DFT results

Q: What does a mean-field microkinetic model on r²SCAN+rVV10//rev-vdW-DF2 (worse than guessing on published processes) give for thermal ALD of Ru on Ru(0001) from Ru(CH3)Cp(CO)2, then chd (doses: 10 Pa for 2 s then 100 Pa for 10 s, with 5 s purges, chd: 1,3-cyclohexadiene) (remark: this model missed its lab check; the model has no sink for the precursor's carbon, so any that stays limits growth; no growth of Ru, with solid C favoured; that may be false, as this functional puts deposition too far uphill)?
A: The net Ru gain per ALD cycle at a substrate temperature of 100 °C is 0.00 atoms/nm², the net Ru gain per ALD cycle at a substrate temperature of 200 °C is 0.00 atoms/nm², the net Ru gain per ALD cycle at a substrate temperature of 300 °C is 0.00 atoms/nm² and the net Ru gain per ALD cycle at a substrate temperature of 400 °C is 0.00 atoms/nm².